Within rev-vdW-DF2, W(110) with adsorbed SiH3Cl and no other surface species or termination layer (molecular adsorbate, areal density 0.88 nm⁻²) (remark: at best metastable, as a reacted form is lower in r2SCAN+rVV10) is found to have a shortest bond from adsorbate Si to surface W of 2.51 Å.